TM run on MnO (P63mc), on the lattice of CdO finished: net magnetic moment = 2.50 μB per atom